[DFT-PBEsol] NbSe2Br2, sheet: lattice parameter a = 6.586 Å, length of lattice vector b = 11.60 Å, thickness t measured between outermost atomic centres = 4.335 Å